{"formula": "the gas-phase dissociation CH2FCHF⁻ (in loosely held pieces) → CH2F⁻ + CHF", "case": "parent molecule: 1,2-difluoroethyl radical", "xc": "ωB97M-V//ωB97X-D3(BJ)", "remark": "not checked against measurements", "D(0 K) [eV]": 5.61}
{"formula": "the gas-phase dissociation YCl3(NHMe2)⁻ → YCl3⁻ + HNMe2", "xc": "ωB97M-V//ωB97X-D3(BJ)", "remark": "not checked against measurements", "D(0 K) [eV]": 0.60}
{"formula": "gas-phase dissociation PH2(OMe)⁺ → PH2⁺ + OCH3", "xc": "ωB97M-V//ωB97X-D3(BJ)", "remark": "not checked against measurements", "D(0 K) [eV]": 4.15}
{"formula": "gas-phase dissociation B(OEt)⁺ → B⁺ + OEt", "xc": "ωB97M-V//ωB97X-D3(BJ)", "remark": "not checked against measurements; a structure keeps a stray imaginary mode", "D(0 K) [eV]": 5.70}
{"formula": "gas-phase dissociation Ti(CH2SiMe3)Cl3⁻ → TiCl3 + CH2SiMe3⁻", "xc": "ωB97M-V//ωB97X-D3(BJ)", "remark": "not checked against measurements", "D(0 K) [eV]": 3.92}
{"formula": "breakup of the free negative ion Cu(PF3)⁻ into PF3 and a singly charged copper anion", "xc": "ωB97M-V//ωB97X-D3(BJ)", "remark": "not checked against measurements", "D(0 K) [eV]": 0.46}
{"formula": "gas-phase dissociation CF2Cl2⁻ (much stretched) → CFCl2 + F⁻", "xc": "ωB97M-V//ωB97X-D3(BJ)", "remark": "not checked against measurements", "D(0 K) [eV]": 2.23}
{"formula": "gas-phase dissociation SnMe3(OMe)⁺ → SnMe2(OMe) + CH3⁺", "xc": "ωB97M-V//ωB97X-D3(BJ)", "remark": "not checked against measurements", "D(0 K) [eV]": 4.12}
{"formula": "gas-phase dissociation SnMe3(NHtBu)⁻ → SnMe2(NHtBu)⁻ + CH3", "xc": "ωB97M-V//ωB97X-D3(BJ)", "remark": "not checked against measurements; the ion is at best metastable", "D(0 K) [eV]": 0.60}
{"formula": "gas-phase dissociation CrMe2⁺ (rearranged) → CrMe⁺ + CH3", "xc": "ωB97M-V//ωB97X-D3(BJ)", "remark": "not checked against measurements", "D(0 K) [eV]": 2.95}
{"formula": "gas-phase dissociation c-C4H3F5⁻ (much stretched) → C4H3F4⁻ (SMILES F[C]1CC(F)C1(F)F) + F", "case": "parent molecule: 1,1,2,2,3-pentafluorocyclobutane", "xc": "ωB97M-V//ωB97X-D3(BJ)", "remark": "not checked against measurements; the ion is at best metastable", "D(0 K) [eV]": 3.18}
{"formula": "gas-phase dissociation Pt(OAc)⁻ (rearranged) → Pt + OAc⁻", "xc": "ωB97M-V//ωB97X-D3(BJ)", "remark": "not checked against measurements; a ground state's spin is unsure", "D(0 K) [eV]": 1.77}
{"formula": "GeCl(NH2)⁺ + Cl dissociation pathway of isolated GeCl2(NH2)⁺", "xc": "ωB97M-V//ωB97X-D3(BJ)", "remark": "not checked against measurements", "D(0 K) [eV]": 3.73}
{"formula": "the gas-phase dissociation Mo(OH)⁺ → Mo + OH⁺", "xc": "ωB97M-V//ωB97X-D3(BJ)", "remark": "not checked against measurements", "D(0 K) [eV]": 9.20}
{"formula": "gas-phase dissociation WO2H(OiPr)⁻ → W(O)H(OiPr) + O⁻", "xc": "ωB97M-V//ωB97X-D3(BJ)", "remark": "not checked against measurements", "D(0 K) [eV]": 7.07}
{"formula": "Sb(CF3)Cl⁻ + Cl dissociation channel of isolated Sb(CF3)Cl2⁻", "xc": "ωB97M-V//ωB97X-D3(BJ)", "remark": "not checked against measurements", "D(0 K) [eV]": 3.15}